First-principles data

At the GGA-PBE level, rutile hafnium dioxide [P4$_2$/mnm, #136] shows a mass per unit volume of 9.041 g/cm3, a nearest-neighbor distance averaged over all atoms of 2.106 Å, a length of lattice vector a of 4.885 Å, a c lattice constant of 3.241 Å and an avg. NN distance at the Hf site (6 neighbors) of 2.107 Å. In experiments on HfO2 (phase not stated), the density is 10.108 g/cm³ (X-ray diffraction).